{"compound": "monoclinic Cu2Sn2Te3", "space_group": "#14", "system": "pressure: 2 GPa", "method": "PET-OMAD-S (machine-learned potential)", "atomic volume [A^3/atom]": 23.0}
{"compound": "tetragonal TiPd2", "space_group": "#139", "system": "pressure: 5 GPa", "method": "PET-OMAD-S (machine-learned potential)", "atomic volume [A^3/atom]": 14.5}
{"compound": "Cs2ReF2I4", "space_group": "I4/mmm", "method": "DFT-r2SCAN", "remark": "doubtful", "atomic volume [A^3/atom]": 40.0}
{"compound": "orthorhombic TaTiNb5Pd", "space_group": "#71", "system": "uniaxial [100] strain of +2.4%", "method": "DFT-r2SCAN", "atomic volume [A^3/atom]": 17.4}
{"compound": "tetragonal V2PdAg", "space_group": "#123", "method": "DFT-PBEsol", "atomic volume [A^3/atom]": 14.1}
{"compound": "rhombohedral Mg3HgTeSe3", "space_group": "#160", "method": "DFT-HSE06", "atomic volume [A^3/atom]": 28.7}
{"compound": "NaHSe", "space_group": "C2/m", "method": "optB88-vdW", "atomic volume [A^3/atom]": 23.8}
{"compound": "monoclinic ZrSn2S4Se2", "space_group": "#8", "system": "uniaxial [010] strain of +0.8%", "method": "HSE06+D3", "atomic volume [A^3/atom]": 24.8}
{"compound": "tetragonal Co2Pd2SbAs", "space_group": "#99", "method": "DFT-HSE06", "atomic volume [A^3/atom]": 14.6}
{"compound": "orthorhombic Zn4SSe3", "space_group": "#38", "system": "uniaxial [010] strain of -1%", "method": "DFT-PBEsol", "atomic volume [A^3/atom]": 21.5}
{"compound": "orthorhombic Sr2InBi5", "space_group": "#65", "method": "r2SCAN+SOC", "atomic volume [A^3/atom]": 32.1}
{"compound": "orthorhombic CTe2", "space_group": "#60", "system": "pressure: 0.5 GPa", "method": "PET-OMat-S+D3(BJ) (machine-learned potential)", "atomic volume [A^3/atom]": 29.1}
{"compound": "trigonal Pt3Pd2Cu", "space_group": "#164", "system": "pressure: 9 GPa", "method": "EAM (force field)", "atomic volume [A^3/atom]": 13.7}
{"compound": "IrCo5Ni4", "space_group": "P3m1", "system": "at 2.5 GPa", "method": "DFT-PBEsol", "atomic volume [A^3/atom]": 10.9}
{"compound": "rhombohedral LaCu2Ga", "space_group": "#166", "method": "DFT-PBEsol", "atomic volume [A^3/atom]": 19.0}
{"compound": "NaGaCl3Br", "space_group": "P1", "method": "DFT-r2SCAN", "atomic volume [A^3/atom]": 29.6}
{"compound": "orthorhombic Ca2TaO3", "space_group": "#71", "system": "pressure: 4 GPa", "method": "PET-OMat-S (machine-learned potential)", "atomic volume [A^3/atom]": 12.1}
{"compound": "cubic Zr3Si", "space_group": "#221", "method": "mBEEF", "atomic volume [A^3/atom]": 19.7}
{"compound": "orthorhombic AgC4N3", "space_group": "#46", "method": "r2SCAN+D3(BJ)", "atomic volume [A^3/atom]": 14.9}
{"compound": "tetragonal GeSnSTe", "space_group": "#123", "system": "pressure: 4 GPa", "method": "DFT-PBEsol", "atomic volume [A^3/atom]": 23.8}
{"compound": "orthorhombic NaBa2Sr2B3N6", "space_group": "#69", "method": "rev-vdW-DF2", "atomic volume [A^3/atom]": 16.6}
{"compound": "Mg2PbHg4Te7", "space_group": "R3m", "method": "PET-MAD-S 1.6 (machine-learned potential)", "atomic volume [A^3/atom]": 36.5}
{"compound": "Cd2GeSe4", "space_group": "C2", "method": "DFT-PBEsol", "remark": "doubtful: it relaxed to a cell whose proportions differ from the given one's by over 8%", "atomic volume [A^3/atom]": 25.9}
{"compound": "hexagonal LaYNi4Ga2", "space_group": "#187", "system": "+1.2% (0001) biaxial strain", "method": "DFT (LDA)", "atomic volume [A^3/atom]": 16.4}